Simulation summary

The band of the bend of OH bonded to Hf and Sn (mixed with the Sn-O stretch of OH bonded to Hf and Sn; the lower in wavenumber of 2 such; one mode per cell) at the reacting site after the step Sn-O-H* + HfCl4 → Sn-O-HfCl3* + HCl (earlier: SnCl4 binds at O-H and loses Cl as HCl, then H2O replaces the grafted group's Cl with OH, releasing HCl (three times)) on α-cristobalite SiO2(101) with 4.9 single silanols per nm² (1.6 nm² cell) was studied in r2SCAN+rVV10 (remark: such values missed their lab check in r2SCAN+rVV10; the product may have lower forms; less sure, as it couples to atoms that were held), where its harmonic wavenumber equals 445 cm-1. Within PBEsol, the band of the Si-O stretch of OH bonded to Si (mixed with the antisymmetric Si-N stretch of NH bonded to two Si; the lower in wavenumber of 2 such; 6 modes per cell) on (0001)-oriented β-Si₃N₄ with 6.0 OH and 6.0 NH surface species per nm² (1.5 nm² per periodic cell) (remark: such values missed their lab check in r2SCAN+rVV10) is found to have an intensity-weighted centroid of the harmonic frequencies of 859 cm-1.